Sr2AlO3F (P4/nmm, No. 129), hole transport
functional: HSE06 + SOC
Seebeck coefficient at 900 K (doping 1e+18 per cm³): 688 μV/K
Seebeck coefficient at 900 K (doping 1e+19 per cm³): 490 μV/K
Seebeck coefficient at 900 K (doping 1e+20 per cm³): 292 μV/K
Seebeck coefficient at 900 K (doping 1e+21 per cm³): 105 μV/K

B20 CoGe (P2_13, No. 198)
functional: r2SCAN meta-GGA
rms displacement along one axis at 0 K (Co): 0.040 Å
rms displacement along one axis at 0 K (Ge): 0.038 Å

Ge2ON2 (Imm2, No. 44), at 600 kelvin
functional: r2SCAN meta-GGA
median free path (heat carriers): 51 nm
median speed (heat carriers): 3.9 km/s
median lifetime (heat carriers): 12 ps

brownmillerite-type Ca2MnFeO5
functional: r²SCAN+U
mean phonon frequency (Ca): 213 cm-1
mean phonon frequency (Mn): 286 cm-1
mean phonon frequency (Fe): 274 cm-1
mean phonon frequency (O): 400 cm-1

Cs2SrPuO6 (Fm-3m, No. 225)
functional: r2SCAN meta-GGA
mean phonon frequency (Cs): 78 cm-1
mean phonon frequency (Sr): 127 cm-1
mean phonon frequency (Pu): 180 cm-1
mean phonon frequency (O): 329 cm-1

InAsTe3 (P2_1/m, No. 11)
functional: HSE06 + SOC
undoped conductivity over relaxation time (third, 300 K): 0.19 ×10¹⁸ per Ω m s
undoped conductivity over relaxation time (third, 600 K): 1.1 ×10¹⁸ per Ω m s
undoped conductivity over relaxation time (third, 900 K): 2.8 ×10¹⁸ per Ω m s

Cd4Al6MoO16 (I-43m, No. 217), CB electrons
functional: HSE06 + SOC
Seebeck coefficient at 300 K (doping 1e+18 per cm³): -408 μV/K
Seebeck coefficient at 300 K (doping 1e+19 per cm³): -217 μV/K
Seebeck coefficient at 300 K (doping 1e+20 per cm³): -70 μV/K

wurtzite BP (P63mc)
functional: r²SCAN + SOC
undoped carriers of each sign (600 K): 3.5e+14 per cm³
undoped carriers of each sign (900 K): 3.4e+16 per cm³

Ca2NCl (R-3m, No. 166), at 300 kelvin
functional: r2SCAN meta-GGA
lattice thermal conductivity within one 100 nm grain (a): 7.3 W/(m K)
lattice thermal conductivity within one 100 nm grain (b): 7.3 W/(m K)
lattice thermal conductivity within one 100 nm grain (c): 3.1 W/(m K)

YBiO3 (R-3), at 300 K
functional: r2SCAN meta-GGA
median free path (heat carriers): 28 nm
median speed (heat carriers): 2.2 km/s
median lifetime (heat carriers): 13 ps

Ga7BN8 (Cm)
functional: r2SCAN meta-GGA
remark: signs depend on the cell's orientation
piezoelectric stress coefficient (e31): -0.01 C/m²
piezoelectric stress coefficient (e32): 0.40 C/m²
piezoelectric stress coefficient (e33): -0.35 C/m²
piezoelectric stress coefficient (e35): 0.12 C/m²

BaCaMn2O5 (P4/mmm)
functional: r²SCAN+U
mean on site force constant (Ba): 125 N/m
mean on site force constant (Ca): 132 N/m
mean on site force constant (Mn): 298 N/m
mean on site force constant (O): 163 N/m

Ba(ClO3)2 (Fdd2, No. 43)
functional: r2SCAN meta-GGA
highest phonon frequency: 1079 cm-1
highest longitudinal phonon frequency at gamma: 1079 cm-1
mean phonon frequency: 393 cm-1
Debye temperature of the mean phonon frequency: 754 K
widest phonon gap: 281 cm-1
zero point energy: 73.1 meV/atom

La3VO5(OH)3 (P2_1/m, No. 11)
functional: r²SCAN+U and HSE06
static dielectric constant: 15.9

ScInSe3 (Cmc21)
functional: r²SCAN+rVV10 and r²SCAN
strongest infrared line: 196 cm-1
strongest infrared line's intensity: 549 km/mol
total infrared intensity: 1843 km/mol
highest polar longitudinal frequency: 288 cm-1

PrP5 (P2_1/m, No. 11)
functional: HSE06 hybrid DFT
undoped conductivity over relaxation time (best conducting, 300 K): 7.3e-05 ×10¹⁸ per Ω m s
undoped conductivity over relaxation time (best conducting, 600 K): 0.034 ×10¹⁸ per Ω m s
undoped conductivity over relaxation time (best conducting, 900 K): 0.35 ×10¹⁸ per Ω m s
undoped conductivity over relaxation time (second, 300 K): 4.5e-05 ×10¹⁸ per Ω m s
undoped conductivity over relaxation time (second, 600 K): 0.020 ×10¹⁸ per Ω m s
undoped conductivity over relaxation time (second, 900 K): 0.20 ×10¹⁸ per Ω m s

Y2O2(CO3) (Cmcm, No. 63)
functional: r2SCAN meta-GGA
energy above hull: 32 meV/atom
cohesive energy: 6.82 eV/atom
density: 4.62 g/cm³

BiCoO(PO4) (P21/c)
functional: r²SCAN+U
calculated band gap: 3.71 eV

Y3GaO6 (Cmc2_1, No. 36), hole transport
functional: r²SCAN + SOC
Seebeck coefficient at 900 K (doping 1e+18 per cm³): 772 μV/K
Seebeck coefficient at 900 K (doping 1e+19 per cm³): 574 μV/K
Seebeck coefficient at 900 K (doping 1e+20 per cm³): 376 μV/K
Seebeck coefficient at 900 K (doping 1e+21 per cm³): 184 μV/K

Sr9Cu2Zn4O14 (C2/m), electrons
functional: HSE06 + SOC
Seebeck coefficient at 900 K (doping 1e+18 per cm³): -573 μV/K
Seebeck coefficient at 900 K (doping 1e+19 per cm³): -375 μV/K
Seebeck coefficient at 900 K (doping 1e+20 per cm³): -182 μV/K

Rb3V5O14 (P31m, No. 157)
functional: r2SCAN meta-GGA
isochoric specific heat at 298 K: 0.561 J/(g K)

Rb2PtCl6 (Fm-3m, No. 225)
functional: r²SCAN+rVV10
rms displacement along one axis at 298 K (Rb): 0.155 Å
rms displacement along one axis at 298 K (Pt): 0.110 Å
rms displacement along one axis at 298 K (Cl): 0.148 Å

La3Ta2N5Se2 (I4/mmm, No. 139)
functional: r²SCAN + SOC
remark: The undoped crystal's own electrons and holes change the coefficient by 10 μV/K or more up to 10¹⁹ per cm³ at 600 K and up to 10²⁰ at 900 K, and the second set's often at heavier doping and lower temperature too. Those values, of which some even have their sign reversed, hang on the gap, and on giving electrons and holes the same relaxation time. r2SCAN usually makes a gap too narrow. HSE06 gives these bands a gap of 0.72 eV
undoped Seebeck coefficient with scattering by density of states (300 K): -262 μV/K
undoped Seebeck coefficient with scattering by density of states (600 K): -254 μV/K
undoped Seebeck coefficient with scattering by density of states (900 K): -198 μV/K

Ba3Lu4O9 (R3, No. 146), CB electrons
functional: r²SCAN + SOC
highest power factor over relaxation time (300 K): 9.0 ×10¹⁰ W/(m K² s)
highest power factor over relaxation time (600 K): 14 ×10¹⁰ W/(m K² s)
highest power factor over relaxation time (900 K): 16 ×10¹⁰ W/(m K² s)

GdY3V4O16 (C222, No. 21), at 300 kelvin
functional: r2SCAN meta-GGA
frequency below which heat is carried in 100 nm grains (50%): 78 cm-1
frequency below which heat is carried in 100 nm grains (90%): 301 cm-1

Ba3CaF8 (I4/mmm)
functional: r2SCAN meta-GGA
rms displacement along one axis at 0 K (Ba): 0.037 Å
rms displacement along one axis at 0 K (Ca): 0.051 Å
rms displacement along one axis at 0 K (F): 0.067 Å

Hf7ZrO16 (I-4m2, No. 119)
functional: r2SCAN meta-GGA
electronic permittivity: 4.77
ionic permittivity: 99.8
refractive index: 2.18
birefringence: 0.111
reflectance below the gap: 0.138
electronic polarisability: 35.5 Å³ per formula unit

RbCoCl3 (P6_3/mmc, No. 194), at 300 kelvin
functional: r²SCAN+U+rVV10
cubic forces at classical thermal displacements percent of harmonic: 26
four phonon percent of heat carrying phonons scattering: 20
tunnelling percent of conductivity: 15

SrCo(PO4)2 (C2/m, No. 12)
functional: r²SCAN+U
remark: without LO-TO splitting
highest zone-center phonon: 1153 cm-1

BaCO3 (R3m, No. 160), hole transport
functional: r²SCAN + SOC
highest power factor over relaxation time (300 K): 9.3 ×10¹⁰ W/(m K² s)
highest power factor over relaxation time (600 K): 25 ×10¹⁰ W/(m K² s)
highest power factor over relaxation time (900 K): 34 ×10¹⁰ W/(m K² s)

AlSiSe (R-3m, No. 166)
functional: r²SCAN+rVV10
rms displacement at 298 K (Al, c): 0.107 Å
rms displacement at 298 K (Al, perpendicular to c): 0.098 Å
rms displacement at 298 K (Si, c): 0.103 Å
rms displacement at 298 K (Si, perpendicular to c): 0.088 Å
rms displacement at 298 K (Se, c): 0.111 Å
rms displacement at 298 K (Se, perpendicular to c): 0.092 Å

Cs2Mo3O10 (C2/c)
functional: r2SCAN meta-GGA
rms displacement along one axis at 0 K (Cs): 0.051 Å
rms displacement along one axis at 0 K (Mo): 0.041 Å
rms displacement along one axis at 0 K (O): 0.073 Å